{"compound": "Zr₂Sc₂CuRbF₁₆(1 0 0) surface", "space_group": "P1̄", "method": "r²SCAN", "ionization potential [eV]": 4.99}
{"compound": "Ca2Hf3O8", "space_group": "C2/m", "system": "(100) surface", "method": "r²SCAN", "ionization potential [eV]": 4.48}
{"compound": "Sr4Mg2WTeO12", "space_group": "P-1", "system": "(120) surface", "method": "r²SCAN+rVV10", "ionization potential [eV]": 6.23}
{"compound": "pyrochlore Y2Ge2O7", "space_group": "Fd-3m", "system": "(211) surface", "method": "r²SCAN", "ionization potential [eV]": 6.03}
{"compound": "Ti₃Mg₂Se₈(1 0 0) surface", "space_group": "P2₁3", "method": "r²SCAN", "ionization potential [eV]": 6.17}
{"compound": "W₂O₃(011̄2) surface", "space_group": "R3̄c", "method": "r²SCAN+U", "ionization potential [eV]": 4.20}
{"compound": "DyRbSe₂(101̄4) surface", "space_group": "R3̄m", "method": "r²SCAN+rVV10", "remark": "4f levels left out", "ionization potential [eV]": 4.74}
{"compound": "AlTe(1 0 0) surface", "space_group": "P2₁/c", "method": "r²SCAN+rVV10", "ionization potential [eV]": 4.88}
{"compound": "Nb₂MgSe₄(1 0 0) surface", "space_group": "Pbcn", "method": "r²SCAN", "ionization potential [eV]": 2.86}
{"compound": "Cr₂CuO₇(0 0 1) surface", "space_group": "P2₁", "method": "r²SCAN+U+rVV10", "ionization potential [eV]": 8.51}
{"compound": "VKTeO₆(0001) surface", "space_group": "P3̄1c", "method": "r²SCAN", "ionization potential [eV]": 5.66}
{"compound": "Ti₂Nd₂O₇(1 1 0) surface", "space_group": "Fd3̄m", "method": "r²SCAN", "remark": "4f levels left out", "ionization potential [eV]": 5.72}
{"compound": "TaAlO₄(1 1 1̄) surface", "space_group": "P2/c", "method": "r²SCAN", "ionization potential [eV]": 7.33}
{"compound": "CsBe4P3", "space_group": "P4/mmm", "system": "(001) surface", "method": "r²SCAN", "ionization potential [eV]": 0.91}
{"compound": "BaPb4Bi5Cu5O10Se5", "space_group": "P4/n", "system": "(001) surface", "method": "r²SCAN+rVV10", "ionization potential [eV]": 2.05}
{"compound": "ordered Mg₀.₈Cd₀.₂O(1 0 1) surface", "space_group": "C2/m", "method": "r²SCAN", "ionization potential [eV]": 5.17}